DFT results

Ga<sub>2</sub>ScInO<sub>6</sub> (R3, No. 146)
functional: revPBE
remark: doubtful: it includes the strain energy of another functional's geometry
mixing energy relative to GaInO<sub>3</sub> and GaScO<sub>3</sub> in the R-3 structure: 4.451 meV atom⁻¹